Calculated properties

| formula | case | functional | remark | length of the activated jump [angstrom] | Δr_max of the glass atoms (initial to final state of the jump) [angstrom] | barrier height of that single hop above the higher of its two minima, at coarser numerical settings [eV] | saddle-point energy of that single hop relative to its lower-energy endpoint (lower-precision settings) [eV] |
|---|---|---|---|---|---|---|---|
| Ta₂O₅ with an amorphous structure | one Ne atom, at one cell's bottleneck, in a ring of 5 Ta and 5 O atoms, centred 1.72 Å from the nearest atom of the undisturbed glass, closest contact Ne to O 2.23 Å | r²SCAN+rVV10 | a learned potential made the glass; the top is approximate, as no saddle converged | 4.9 | 0.2 | 0.97 | 1.25 |